Computed values

According to PET-OMAD-S (machine-learned potential), C15 ScAl2 (Fd-3m) (at 2.5 GPa) (remark: without LO-TO splitting) has an ω_max(Γ) of 490 cm⁻¹.